Simulation summary

| Compound | Space group | Case | Functional | Result |
|---|---|---|---|---|
| Ca5Sn2Te8 | Immm | (112) surface | DFT-r2SCAN | γ_surf 0.39 J/m2 |
| Ba9Hg2Se9 | I4/mmm | neutral Se vacancy | r²SCAN+rVV10 | total magnetic moment difference (cell with one vacancy minus perfect cell) 0.00 μB |
| orthorhombic LiAlC | Pnma | (2 0 1) face | r²SCAN+rVV10 | γ_surf 1.48 J/m2 |
| rhombohedral Ba16Hf15TeO48 | R3m | - | DFT-r2SCAN | ρ_calc 8.16 g/cc; energy above the lowest-energy combination of other phases 21 meV atom⁻¹; E_coh 6.87 eV/atom |
| tetragonal ordered In0.75Al0.25N | I-42m | - | DFT-HSE06 | theoretical band gap 1.51 eV |
| triclinic Ti9Zn6Sn2N6 | P-1 | - | DFT-r2SCAN | ρ_calc 6.11 g/cc; energy above the lowest-energy combination of other phases 79 meV atom⁻¹; E_coh 4.82 eV/atom; electronic density of states at the Fermi level N(EF) 0.49 per eV per atom |
| monoclinic TlBa2LaHf4O12 | Pm | - | DFT-r2SCAN | total magnetic moment per atom 0.00 μB/atom |
| monoclinic Sr3C14O3 | P21 | - | r²SCAN+rVV10 | interlayer sliding barrier 0.03 meV Å⁻²; interlayer sliding barrier (at the harder gap if there are two) 0.03 meV Å⁻² |